Calculated properties

With HISS, we obtain for a Ga dangling bond (backed by three N) with added Cl near the interface of Al2O3 on Al0.25Ga0.75N(0001) (0.8 Å into the Al0.25Ga0.75N from interface 1, the Ga face, (0001), of Al0.25Ga0.75N against Al2O3) (remark: one site in one model; the site was built around H, so may be tight; a lower structure may be missing; not checked against measurements) a passivation reaction energy (negative if exothermic) exchanging atoms with Cl2 molecules (Fermi level at mid-gap of Al0.25Ga0.75N) of -0.69 eV and a passivation reaction energy (negative if exothermic) from HCl, releasing 1/2 H2 (Fermi level at mid-gap of Al0.25Ga0.75N) of 0.33 eV. With r2SCAN, we obtain for a Si dangling bond (backed by two Si and one Ge) with added Cl near the interface of HfO2/SiO2 on Si0.75Ge0.25(001) strained to Si (distance into Si0.75Ge0.25 from interface 1: 0.5 Å (upper (001) face of Si0.75Ge0.25, SiO2 overlayer)) (remark: one site in one model; the site was built around H, so may be tight; a lower structure may be missing; not checked against measurements) a passivation reaction energy (negative if exothermic) exchanging atoms with Cl2 molecules (Fermi level at mid-gap of Si0.75Ge0.25) of -2.86 eV and a passivation reaction energy (negative if exothermic) from HCl, releasing 1/2 H2 (Fermi level at mid-gap of Si0.75Ge0.25) of -1.89 eV. Calculations on V_O + Cl near the interface of a-HfO2 on a-InGa3Zn2O8 (in the amorphous HfO2, 0.2 Å away from interface 1) with r2SCAN (remark: one site in one model; includes a wider rearrangement of the stack; a lower structure may be missing; not checked against measurements) yield a passivation reaction energy (negative if exothermic) exchanging atoms with Cl2 molecules (Fermi level at mid-gap of amorphous InGa3Zn2O8) of -0.09 eV and a passivation reaction energy (negative if exothermic) from HCl, releasing 1/2 H2 (Fermi level at mid-gap of amorphous InGa3Zn2O8) of 0.88 eV. With r2SCAN, we obtain for a Ga dangling bond (backed by three As) with added Cl near the interface of Al2O3 on In0.5Ga0.5As(110) (0.8 Å into the In0.5Ga0.5As from interface 2, the lower (110) face of In0.5Ga0.5As against Al2O3) (remark: one site in one model; the site was built around H, so may be tight; a lower structure may be missing; the passivant also bonds to other atoms; includes a wider rearrangement of the stack; not checked against measurements) a passivation reaction energy (negative if exothermic) exchanging atoms with Cl2 molecules (Fermi level at mid-gap of In0.5Ga0.5As) of -2.78 eV and a passivation reaction energy (negative if exothermic) from HCl, releasing 1/2 H2 (Fermi level at mid-gap of In0.5Ga0.5As) of -1.81 eV.